DFT results

Task: estimate the r2SCAN+rVV10 result for the reaction NH2* → NH2(g) (desorption of a radical) at a surface Si atom on 3C-SiC(001)-2×1, otherwise covered with H (co-adsorbed H on an adjacent Si, slab supercell with 1.52 nm² surface area per side).
Answer: length of the Si-N bond to be cleaved, before cleavage 1.71 Å